DFT results

formula  space group  theory  electrons per atom (filled shells, Gd 5d)  band centre from the Fermi level (filled shells, Gd 5d) [eV]  electrons per atom (filled shells, Gd 4f)  band centre from the Fermi level (filled shells, Gd 4f) [eV]  electrons per atom (filled shells, Y 4d)  band centre from the Fermi level (filled shells, Y 4d) [eV]
Gd$_2$YIrAu$_2$In$_3$  Amm2  DFT (r2SCAN)  2.1  -2.46  7.1  -5.48  2.0  -2.39